DFT results

LDA run on Pb3Sn3C4Ge2 (space group P3m1, no. 156), external pressure of 1.5 GPa finished: density of states within about 0.4 eV of the Fermi level = 0.203 states/eV per atom